Simulation summary

Ca2CoRh2Ir2B4 [No. 69] by DFT (r2SCAN) => unscreened free-electron (Drude) plasma energy 3.26 eV, lowest unscreened intraband plasma energy over electric-field directions 2.34 eV, lowest plasmon energy 7.90 eV, solar absorptance at zero transmittance 49 %, visible transmittance T_vis at a film thickness of 10 nm 25 %, hyperbolic bandwidth 0.12 eV
Sr2Au12Zn5 [No. 166] by DFT (r2SCAN) => unscreened free-electron (Drude) plasma energy 5.16 eV, lowest unscreened intraband plasma energy over electric-field directions 4.82 eV, −Re(ε)/Im(ε) at a wavelength of 633 nm 1.7, solar absorptance at zero transmittance 22 %, visible transmittance T_vis at a film thickness of 10 nm 38 %, hyperbolic bandwidth 0.00 eV
Cu2Ge [No. 189] by DFT (r2SCAN) => unscreened free-electron (Drude) plasma energy 5.98 eV, lowest unscreened intraband plasma energy over electric-field directions 5.67 eV, lowest plasmon energy 14.42 eV, −Re(ε)/Im(ε) at a wavelength of 633 nm 0.26, solar absorptance at zero transmittance 31 %, visible transmittance T_vis at a film thickness of 10 nm 20 %
La2Cu5Zn [No. 63] by DFT (r2SCAN) => unscreened free-electron (Drude) plasma energy 3.48 eV, lowest unscreened intraband plasma energy over electric-field directions 2.53 eV, lowest plasmon energy 11.93 eV, −Re(ε)/Im(ε) at a wavelength of 633 nm 0.74, solar absorptance at zero transmittance 33 %, visible transmittance T_vis at a film thickness of 10 nm 34 %
YIrB4 [No. 65] by DFT (r2SCAN) => unscreened free-electron (Drude) plasma energy 3.96 eV, lowest unscreened intraband plasma energy over electric-field directions 3.24 eV, lowest plasmon energy 20.48 eV, solar absorptance at zero transmittance 56 %, visible transmittance T_vis at a film thickness of 10 nm 42 %, hyperbolic bandwidth 0.27 eV
Ta4W3Pd [No. 47] by DFT (r2SCAN) => unscreened free-electron (Drude) plasma energy 4.58 eV, lowest unscreened intraband plasma energy over electric-field directions 4.35 eV, lowest plasmon energy 23.23 eV, −Re(ε)/Im(ε) at a wavelength of 633 nm 0.18, solar absorptance at zero transmittance 36 %, visible transmittance T_vis at a film thickness of 10 nm 17 %
Nb2W4Si5 [No. 72] by DFT (r2SCAN) => unscreened free-electron (Drude) plasma energy 2.94 eV, lowest unscreened intraband plasma energy over electric-field directions 1.98 eV, lowest plasmon energy 22.21 eV, solar absorptance at zero transmittance 42 %, visible transmittance T_vis at a film thickness of 10 nm 23 %, hyperbolic bandwidth 0.00 eV
TaV2Mo6 [No. 2] by DFT (r2SCAN) => unscreened free-electron (Drude) plasma energy 6.91 eV, lowest unscreened intraband plasma energy over electric-field directions 6.39 eV, lowest plasmon energy 11.03 eV, −Re(ε)/Im(ε) at a wavelength of 633 nm 0.10, solar absorptance at zero transmittance 33 %, visible transmittance T_vis at a film thickness of 10 nm 15 %
LaZnAl [No. 74] by DFT (r2SCAN) => unscreened free-electron (Drude) plasma energy 4.63 eV, lowest unscreened intraband plasma energy over electric-field directions 4.33 eV, lowest plasmon energy 12.78 eV, −Re(ε)/Im(ε) at a wavelength of 633 nm 0.20, solar absorptance at zero transmittance 34 %, visible transmittance T_vis at a film thickness of 10 nm 17 %
Sr2Pt2Al [Fdd2] by DFT (r2SCAN) => unscreened free-electron (Drude) plasma energy 2.64 eV, lowest unscreened intraband plasma energy over electric-field directions 2.03 eV, lowest plasmon energy 11.39 eV, −Re(ε)/Im(ε) at a wavelength of 633 nm 0.45, solar absorptance at zero transmittance 42 %, visible transmittance T_vis at a film thickness of 10 nm 38 %
CrFe4Co [No. 123] by DFT (r2SCAN) => unscreened free-electron (Drude) plasma energy 4.13 eV, lowest unscreened intraband plasma energy over electric-field directions 3.55 eV, lowest plasmon energy 7.02 eV, solar absorptance at zero transmittance 40 %, visible transmittance T_vis at a film thickness of 10 nm 18 %, hyperbolic bandwidth 0.00 eV
Pd2Tl [No. 62] by DFT (r2SCAN) => unscreened free-electron (Drude) plasma energy 4.78 eV, lowest unscreened intraband plasma energy over electric-field directions 2.95 eV, −Re(ε)/Im(ε) at a wavelength of 633 nm 0.48, solar absorptance at zero transmittance 36 %, visible transmittance T_vis at a film thickness of 10 nm 28 %, hyperbolic bandwidth 0.00 eV
Mg2Zn3Al [No. 166] by DFT (r2SCAN) => unscreened free-electron (Drude) plasma energy 6.87 eV, lowest unscreened intraband plasma energy over electric-field directions 6.80 eV, lowest plasmon energy 12.72 eV, −Re(ε)/Im(ε) at a wavelength of 633 nm 1.1, solar absorptance at zero transmittance 18 %, visible transmittance T_vis at a film thickness of 10 nm 12 %
Ti2Fe2Rh2InGa [No. 115] by DFT (r2SCAN) => unscreened free-electron (Drude) plasma energy 2.80 eV, lowest unscreened intraband plasma energy over electric-field directions 2.73 eV, lowest plasmon energy 14.43 eV, solar absorptance at zero transmittance 46 %, visible transmittance T_vis at a film thickness of 10 nm 21 %, hyperbolic bandwidth 0.00 eV
Zr2Ir3Pt3 [No. 47] by DFT (r2SCAN) => unscreened free-electron (Drude) plasma energy 5.02 eV, lowest unscreened intraband plasma energy over electric-field directions 4.50 eV, lowest plasmon energy 13.35 eV, solar absorptance at zero transmittance 44 %, visible transmittance T_vis at a film thickness of 10 nm 19 %, hyperbolic bandwidth 0.00 eV
Pd5Pt4Si4 [No. 87] by DFT (r2SCAN) => unscreened free-electron (Drude) plasma energy 3.91 eV, lowest unscreened intraband plasma energy over electric-field directions 3.33 eV, lowest plasmon energy 19.24 eV, −Re(ε)/Im(ε) at a wavelength of 633 nm 0.16, solar absorptance at zero transmittance 41 %, visible transmittance T_vis at a film thickness of 10 nm 25 %
ThCrB4 [No. 55] by DFT (r2SCAN) => unscreened free-electron (Drude) plasma energy 2.41 eV, lowest unscreened intraband plasma energy over electric-field directions 1.72 eV, lowest plasmon energy 17.81 eV, solar absorptance at zero transmittance 53 %, visible transmittance T_vis at a film thickness of 10 nm 28 %, hyperbolic bandwidth 0.00 eV
SrMgAg4 [F-43m] by DFT (r2SCAN) => unscreened free-electron (Drude) plasma energy 5.04 eV, lowest plasmon energy 9.39 eV, −Re(ε)/Im(ε) at a wavelength of 633 nm 1.5, solar absorptance at zero transmittance 25 %, visible transmittance T_vis at a film thickness of 10 nm 43 %, ⟨ε2^inter⟩ (800–2500 nm) 32
Ca2Rh3P3 [No. 59] by DFT (r2SCAN) => unscreened free-electron (Drude) plasma energy 2.96 eV, lowest unscreened intraband plasma energy over electric-field directions 2.71 eV, lowest plasmon energy 16.68 eV, solar absorptance at zero transmittance 48 %, visible transmittance T_vis at a film thickness of 10 nm 30 %, hyperbolic bandwidth 0.00 eV
Sc3AuGa2 [No. 123] by DFT (r2SCAN) => unscreened free-electron (Drude) plasma energy 3.44 eV, lowest unscreened intraband plasma energy over electric-field directions 2.76 eV, lowest plasmon energy 13.46 eV, −Re(ε)/Im(ε) at a wavelength of 633 nm 0.13, solar absorptance at zero transmittance 42 %, visible transmittance T_vis at a film thickness of 10 nm 25 %
PdF4 [No. 64] by r2SCAN+rVV10 => unscreened free-electron (Drude) plasma energy 0.93 eV, lowest unscreened intraband plasma energy over electric-field directions 0.45 eV, lowest plasmon energy 4.03 eV, onset of interband transitions 0.32 eV, transparency window width above the plasmon energy 0.00 eV, solar absorptance at zero transmittance 80 %
YIr2Sn2 [No. 129] by DFT (r2SCAN) => unscreened free-electron (Drude) plasma energy 3.73 eV, lowest unscreened intraband plasma energy over electric-field directions 2.50 eV, lowest plasmon energy 16.95 eV, solar absorptance at zero transmittance 45 %, visible transmittance T_vis at a film thickness of 10 nm 29 %, hyperbolic bandwidth 0.00 eV
Rh3Al [No. 139] by DFT (r2SCAN) => unscreened free-electron (Drude) plasma energy 3.27 eV, lowest unscreened intraband plasma energy over electric-field directions 3.17 eV, lowest plasmon energy 22.19 eV, −Re(ε)/Im(ε) at a wavelength of 633 nm 0.26, solar absorptance at zero transmittance 33 %, visible transmittance T_vis at a film thickness of 10 nm 14 %
ordered Sr0.5Ca0.5Ir [No. 38] by DFT (r2SCAN) => unscreened free-electron (Drude) plasma energy 3.43 eV, lowest unscreened intraband plasma energy over electric-field directions 2.84 eV, lowest plasmon energy 9.82 eV, solar absorptance at zero transmittance 59 %, visible transmittance T_vis at a film thickness of 10 nm 32 %, hyperbolic bandwidth 0.00 eV
Ta8Rh [No. 139] by DFT (r2SCAN) => unscreened free-electron (Drude) plasma energy 5.13 eV, lowest unscreened intraband plasma energy over electric-field directions 4.26 eV, lowest plasmon energy 22.25 eV, −Re(ε)/Im(ε) at a wavelength of 633 nm 0.36, solar absorptance at zero transmittance 34 %, visible transmittance T_vis at a film thickness of 10 nm 21 %
LaCu2Ge2 [No. 139] by DFT (r2SCAN) => unscreened free-electron (Drude) plasma energy 5.03 eV, lowest unscreened intraband plasma energy over electric-field directions 4.90 eV, lowest plasmon energy 14.92 eV, solar absorptance at zero transmittance 46 %, visible transmittance T_vis at a film thickness of 10 nm 29 %, hyperbolic bandwidth 0.00 eV
Cr2Rh3 [No. 139] by DFT (r2SCAN) => unscreened free-electron (Drude) plasma energy 4.22 eV, lowest plasmon energy 9.59 eV, −Re(ε)/Im(ε) at a wavelength of 633 nm 0.51, solar absorptance at zero transmittance 29 %, visible transmittance T_vis at a film thickness of 10 nm 15 %, ⟨ε2^inter⟩ (800–2500 nm) 80
Fe2IrPt [No. 139] by DFT (r2SCAN) => unscreened free-electron (Drude) plasma energy 4.72 eV, lowest unscreened intraband plasma energy over electric-field directions 3.70 eV, lowest plasmon energy 20.08 eV, solar absorptance at zero transmittance 36 %, visible transmittance T_vis at a film thickness of 10 nm 8 %, hyperbolic bandwidth 0.07 eV
Sc2Mg3Ag4 [P-3m1] by DFT (r2SCAN) => unscreened free-electron (Drude) plasma energy 4.33 eV, lowest unscreened intraband plasma energy over electric-field directions 4.16 eV, lowest plasmon energy 10.90 eV, −Re(ε)/Im(ε) at a wavelength of 633 nm 0.73, solar absorptance at zero transmittance 35 %, visible transmittance T_vis at a film thickness of 10 nm 42 %
Co2ZnGa [No. 123] by DFT (r2SCAN) => unscreened free-electron (Drude) plasma energy 3.95 eV, lowest unscreened intraband plasma energy over electric-field directions 3.87 eV, lowest plasmon energy 16.13 eV, solar absorptance at zero transmittance 45 %, visible transmittance T_vis at a film thickness of 10 nm 23 %, hyperbolic bandwidth 0.00 eV
MgAg7Zn5 [No. 44] by DFT (r2SCAN) => unscreened free-electron (Drude) plasma energy 6.75 eV, lowest unscreened intraband plasma energy over electric-field directions 6.38 eV, lowest plasmon energy 8.16 eV, −Re(ε)/Im(ε) at a wavelength of 633 nm 1.0, solar absorptance at zero transmittance 21 %, visible transmittance T_vis at a film thickness of 10 nm 21 %
Mg3Ag13 [No. 99] by DFT (r2SCAN) => unscreened free-electron (Drude) plasma energy 7.32 eV, lowest unscreened intraband plasma energy over electric-field directions 6.47 eV, lowest plasmon energy 7.29 eV, −Re(ε)/Im(ε) at a wavelength of 633 nm 8.9, solar absorptance at zero transmittance 11 %, visible transmittance T_vis at a film thickness of 10 nm 57 %